Simulation summary

## IrO2 in P42/mnm, Cl trapped at a vacancy of Ir, Cl next to 4 O
DFT-r2SCAN results
Cl LVM energy (lowest of 3 modes, fixed host): 31 meV
Cl vibrational energy ħω (middle of three modes, frozen host lattice): 31 meV
energy of the highest of the three local vibrational modes of Cl in a frozen host lattice: 38 meV